Computed values

rev-vdW-DF2 predicts that Ni(CH$_2$CHCH$_2$)$_2$_ad on the NiAl(110) facet terminated by both Al and Ni and already bearing C$_2$H$_5$ at a surface density of 5.3 nm⁻² (supercell area of 0.94 nm²) (remark: the layer has a lower arrangement that the search missed) has a largest Ni-C bond length inside the adsorbate of 2.02 angstrom and an internal C-C bond length of the adsorbate of 1.42 angstrom.